First-principles data

* titanium oxide Ti6O (P-31m), under uniaxial strain of +2% in the [11-20] direction: GGA-PBEsol wavenumber of the lowest-lying optical phonon at the Brillouin zone centre (negative if imaginary) 143.2 cm-1
* SnSi3 (P-4m2): r²SCAN wavenumber of the lowest-lying optical phonon at the Brillouin zone centre (negative if imaginary) 108.0 cm-1, Tr(κ_L)/3 at 300 K 60.77 W/m·K, κ_lat ⊥ c at 300 K 66.98 W/m·K, average κ_L at 300 K (isotopically pure) 68.04 W/m·K
* Nb2VMn (Fm-3m): HSEsol (remark: doubtful: a missing or small moment may come from starting with too little spin, or none) wavenumber of the lowest-lying optical phonon at the Brillouin zone centre (negative if imaginary) 233.1 cm-1
* zinc mercury telluride ZnHg3Te4 (P-43m): SG4 wavenumber of the lowest-lying optical phonon at the Brillouin zone centre (negative if imaginary) 16.74 cm-1